Simulation summary

| compound | space group | case | theory | result |
|---|---|---|---|---|
| ThSbSe (101) | P4/nmm, tetragonal | - | r2SCAN | surface energy γ 0.66 J/m2 |
| Ti₂HgN (0001) | P6₃/mmc, hexagonal | - | PBEsol | work function φ 4.05 eV |
| BiSb7F40 | P-1 | (-111) surface | r²SCAN+rVV10 | surface energy γ 0.14 J/m2 |
| Ga₂SnTe | I4̄2d, tetragonal | - | r²SCANh | calculated energy band gap 0.75 eV |